Computed values

Hf2 N2 Ti1 in R-3m
functional: PET-MAD-S 1.6 (machine-learned potential)
energy of formation: -1.58 eV per atom